DFT results

crystal & space group & system & theory & remark & result \\
\hline
Sc$_4$Zn$_3$Si & R-3m & - & LDA & - & N(E) within ~0.4 eV of E$_F$ 0.694 states/eV per atom \\
Cr3N & P6322 & (11-20) surface, 11.5 Å film & mBEEF & - & N(E) within ~0.2 eV of E$_F$ 0.905 states/eV per atom \\
Zr$_3$Fe$_2$Ir & P4/mmm & silver atom occupying an iridium lattice site, 1-in-4 replacement & PBEsol+DMFT & - & largest screened d-shell local moment in the paramagnetic phase 0.583 μB; max. d-shell μ$_{inst}$ 1.777 μB \\
NbNi$_2$Te$_2$Se & P2$_1$/m & - & HSE06+D3(BJ) & doubtful: it includes the strain energy of another functional's geometry & formation energy from the elements -0.5 eV atom⁻¹ \\